At the PBE level, HfMnP (Pnma) shows a magnetic anisotropy field from self-consistent PBE calculations of 0.70 T, a hardness parameter κ (PBE, self-consistent) of 0.79, a theoretical maximum energy product (self-consistent PBE) of 55 kJ/m³ and a μ_0M (PBE) of 0.53 T. According to PBE, Mn₃Bi₂ (Ibam) has a magnetic anisotropy field from self-consistent PBE calculations of 16.3 T, a hardness parameter κ (PBE, self-consistent) of 4.05, a theoretical maximum energy product (self-consistent PBE) of 49 kJ/m³ and a μ_0M (PBE) of 0.50 T.